1. TaW2MoS8 in Pmm2: LAK D(E) averaged from about 0.4 eV below to about 0.4 eV above E_F 0.197 states/eV per atom
2. Pb₂TiSnO₆ in P4/mmm: MACE-MPA-0+D3(BJ) (machine-learned potential) (remark: without LO-TO splitting) highest phonon wavenumber at q = 0 (without LO–TO splitting) 752 1/cm